Simulation summary

According to PBEsol at r2SCAN's lattice, the C-S pair (C_B–S_N) in BN (boron nitride) (space group No. 216) (q = +1, C3v) has a mean distance from C to 3 N neighbours (for the defect's C) of 1.462 Å.